Simulation summary

grain boundary diffusion of C along the Σ5 (310)[001] symmetric tilt grain boundary in fcc Au by RPBE (remark: the same calculation in r2SCAN missed its lab check) -> relative energy of substitutional C, referenced to the most stable C state there 0.17 eV, excess energy of C on an interstitial site over the most favorable C configuration there 0.00 eV